Computed values

When In$_4$Au$_3$La [P4/mmm] is calculated with r²SCAN+rVV10, from the optical spectrum, the conduction-electron plasma energy is 5.51 eV.

When Hg$_3$MgTe$_4$ [P$\bar{4}$3m] is calculated with hybrid DFT (HSE06), the calculated lowest direct bandgap is 0.77 eV.

When W$_2$YLiO$_8$ [P2/c] is calculated with DFT (r2SCAN), the cell volume per atom is 12.2 Å³ per atom.

When Ir$_2$RuTe$_6$(100) [C2/m] is calculated with DFT (r2SCAN), the surface formation energy is 0.67 J/m^2.

When Sn$_2$NaP$_2$ [R$\bar{3}$m] is calculated with r²SCAN+rVV10, the density is 4.53 g/cm3, the energy relative to the most stable decomposition products is -29 meV per atom, the cohesive energy (E$_{coh}$) is 3.33 eV atom⁻¹ and the electronic density of states at the Fermi level N(E$_F$) is 0.27 per eV per atom.

When SnPdLu [P$\bar{6}$2m] is calculated with r²SCAN with the coupling to phonons, the electronic specific heat coefficient γ calculated with r2SCAN is 3.33 mJ/(mol K²).

When Mg4TeSe2S [P63/mmc] is calculated with TASK, the calculated min. direct gap minus E$_g$ (TASK mGGA) is 0.85 eV.

We ran r²SCANh on Mo$_2$CaO$_4$ [I$\bar{4}$m2] and found that its cell volume per atom is 11.9 Å³ per atom.

When CrMgSrF$_7$ [P2$_1$/c] (temperature: 300, mass of: Sr, mass: 137.3) is calculated with Boltzmann equation in the hybrid HSE06, with Sr's mass set to 137.3 (remark: without scattering by spins), the HSE06 Boltzmann-transport mean phonon thermal conductivity at 300 K with mass substitution on one element is 1.17 W/m·K, the maximum directional κ$_{lat}$ at T = 300 K from the phonon BTE with HSE06 force constants and an artificial mass for one element is 1.38 W/m·K, the smallest eigenvalue of κ$_{lat}$ (HSE06, phonon BTE, T = 300 K, one element's mass altered) is 1.00 W/m·K, the HSE06 BTE anisotropy factor of κ$_{lat}$ (max/min over directions) at T = 300 K with the mass of one atomic species changed is 1.38, the average isotopically pure lattice thermal conductivity at 300 K (BTE, HSE06, atomic mass of one element changed) is 1.17 W/m·K and the HSE06 phonon BTE thermal conductivity in the a direction at 300 K with a modified mass for one atomic species is 1.00 W/m·K.

We ran DFT (r2SCAN) on BiSn$_2$Ga [R3m] and found that its density is 6.33 g/cm3, its energy relative to the most stable decomposition products is 18 meV per atom, its cohesive energy (E$_{coh}$) is 2.91 eV atom⁻¹ and its electronic density of states at the Fermi level N(E$_F$) is 0.05 per eV per atom.

We ran r²SCAN+rVV10 on Cd$_2$Na [P6/mmm] and found that its bandwidth of hyperbolic dispersion is 0.00 eV, its C* is 4, its L* value is 91, its a* (CIE 1976 L*a*b*) is -4, its color coordinate b* is -2 and its lowest principal plasma energy is 6.40 eV.

We ran r²SCAN+rVV10 on BeHg$_2$Te$_3$ [Cmc2$_1$] and found that its G is 20 GPa and its Young's modulus (Y) is 52 GPa.

When stannite GaZn$_2$CuSe$_4$ is calculated with Boltzmann equation in r²SCAN, the Wigner coherence term as a fraction of the total lattice thermal conductivity at 300 K (r2SCAN, Boltzmann transport) is 1.86 %, the lattice thermal conductivity anisotropy ratio κ$_{max}$/κ$_{min}$ at 300 K (BTE, r2SCAN) is 1.08, the worst-direction phonon thermal conductivity k$_{ph}$ at 300 K (Boltzmann transport, r2SCAN) is 9.17 W/m·K, the r2SCAN Boltzmann-equation mean phonon linewidth relative to frequency at 300 K is 1.38 % and the average κ$_L$ (r2SCAN, 300 K) is 9.4 W/m·K.

When Ca3Mg2Ni13 [R-3m] is calculated with r²SCAN+rVV10, the compression modulus is 125 GPa.

We ran strained cells' stresses (r²SCAN+rVV10) on CuGePS [Pca2$_1$] (temperature: 600, bands: hse06, carriers: electrons, doping: 19) and found that its longitudinal elastic modulus (AMSET input) is 151 GPa.

When ZnMgGe$_2$As$_4$(100) [I$\bar{4}$] is calculated with r²SCAN+rVV10, the surface formation energy is 0.84 J/m^2.

We ran DFT (r2SCAN) on Ta$_3$TiC$_4$ [Pm$\bar{3}$m] and found that its density is 12.17 g/cm3, its energy relative to the most stable decomposition products is 1 meV per atom, its cohesive energy (E$_{coh}$) is 8.19 eV atom⁻¹ and its electronic density of states at the Fermi level N(E$_F$) is 0.29 per eV per atom.

When LiNi3O4 [C2/m] (start: HSE06) is calculated with G₀W₀@HSE06, the HSE06+G0W0 band gap is 1.97 eV, the smallest same-spin direct gap from G0W0 on top of HSE06 is 2.44 eV, the energy separation between spin-up and spin-down conduction band minima from one-shot GW on HSE06 is 0.66 eV and the splitting between majority- and minority-spin valence band edges in HSE06-based G0W0 is 0.37 eV.

We ran Boltzmann equation in r²SCAN+rVV10 on wurtzite-derived MgGeN$_2$ and found that its Wigner coherence term as a fraction of the total lattice thermal conductivity at 300 K (r2SCAN, Boltzmann transport) is 0.40 %, its lattice thermal conductivity anisotropy ratio κ$_{max}$/κ$_{min}$ at 300 K (BTE, r2SCAN) is 1.09, its worst-direction phonon thermal conductivity k$_{ph}$ at 300 K (Boltzmann transport, r2SCAN) is 63.21 W/m·K, its r2SCAN Boltzmann-equation mean phonon linewidth relative to frequency at 300 K is 0.40 % and its direction-averaged lattice contribution to the thermal conductivity at 300 K from Boltzmann transport theory at the r2SCAN level is 66.33 W/m·K.

When MgLi$_2$Br$_4$ [Cmmm] is calculated with r²SCAN+rVV10, the magnetization M is 0.00 μ_B/atom.

When TaCu$_2$RbSe$_4$ [Ama2] is calculated with DFT (r2SCAN), the density is 5.45 g/cm3, the energy relative to the most stable decomposition products is -10 meV per atom and the cohesive energy (E$_{coh}$) is 4.21 eV atom⁻¹.

When SnMgSc [I4/mmm] is calculated with G₀W₀@r²SCAN, the excited-electron lifetime at 2 eV from one-shot GW is 6.5 fs, the λ$_{IMFP}$ of electrons at an energy of 2 eV (G0W0) is 1.5 nm, the λ$_{IMFP}$ of electrons at an energy of 5 eV (G0W0) is 0.71 nm, the G0W0 quasiparticle lifetime of holes 2 eV below the Fermi level is 4.8 fs and the hole λ$_{inel}$ (2 eV, G₀W₀) is 2.5 nm.

We ran r²SCAN+rVV10 on GaZnAgS$_3$ [Cm] and found that its G is 25 GPa and its Young's modulus (Y) is 68 GPa.

When IrEr₇I₁₂ [R-3] is calculated with hybrid DFT (HSE06), the density is 6.30 g/cm3 and the energy relative to the most stable decomposition products is -9 meV per atom.